1. HfMg₃N₆Ti₂ (010) surface (C2/m), 9.2 Å thick layer: r2SCAN surface energy 2.50 J/m²
2. Ba₂MgOSr (P4/mmm), calcium substituting for barium (Ca_Ba), 1/12 substitution: MS-PBEl (remark: doubtful: it includes the strain energy of another functional's geometry) substitution energy -0.01 eV